Computed values

tetragonal BaNb2O6Pb (P4/mmm), P = 10 GPa
functional: rev-vdW-DF2
mean density of states in a window of roughly ±0.2 eV centred on EF: 0.278 states/eV per atom